DFT results

Au6Sc5LuSb8 (space group I-4), temperature: 600, bands: hse06, carriers: holes, doping: 19 by AMSET without the carriers' screening of phonons (r2SCAN's bands fitted to HSE06's, with spin-orbit coupling) → Seebeck coefficient with 10¹⁹ holes per cm³ at 600 K by AMSET 562 μV/K, peak power factor with holes at 600 K by AMSET 63.1 μW/(cm K²), peak power factor with holes at 600 K by AMSET along the best axis 64.1 μW/(cm K²), ratio of the best axis's peak power factor with holes at 600 K by AMSET to the worst axis's at that doping 1.1, peak figure of merit with holes at 600 K for an assumed lattice 2.06
AlAgGeTe4 (space group I-4), temperature: 600, bands: hse06, carriers: holes, doping: 19 by AMSET without the carriers' screening of phonons (r2SCAN's bands fitted to HSE06's, with spin-orbit coupling) → Seebeck coefficient with 10¹⁹ holes per cm³ at 600 K by AMSET 264 μV/K, peak power factor with holes at 600 K by AMSET 11.8 μW/(cm K²), peak power factor with holes at 600 K by AMSET along the best axis 11.9 μW/(cm K²), ratio of the best axis's peak power factor with holes at 600 K by AMSET to the worst axis's at that doping 1.0, peak figure of merit with holes at 600 K for an assumed lattice 0.39
MgCdSe4 (space group R-3), temperature: 600, bands: hse06, carriers: holes, doping: 19 by AMSET without the carriers' screening of phonons (r2SCAN's bands fitted to HSE06's, with spin-orbit coupling) → Seebeck coefficient with 10¹⁹ holes per cm³ at 600 K by AMSET 466 μV/K, peak power factor with holes at 600 K by AMSET 17.1 μW/(cm K²), peak power factor with holes at 600 K by AMSET along the best axis 17.2 μW/(cm K²), ratio of the best axis's peak power factor with holes at 600 K by AMSET to the worst axis's at that doping 1.0, peak figure of merit with holes at 600 K for an assumed lattice 0.68
CdAsP (space group I2_12_12_1), temperature: 600, bands: hse06, carriers: holes, doping: 19 by AMSET without the carriers' screening of phonons (r2SCAN's bands fitted to HSE06's, with spin-orbit coupling) → Seebeck coefficient with 10¹⁹ holes per cm³ at 600 K by AMSET 415 μV/K, peak power factor with holes at 600 K by AMSET 26.3 μW/(cm K²), peak power factor with holes at 600 K by AMSET along the best axis 38.4 μW/(cm K²), ratio of the best axis's peak power factor with holes at 600 K by AMSET to the worst axis's at that doping 2.5, peak figure of merit with holes at 600 K for an assumed lattice 0.91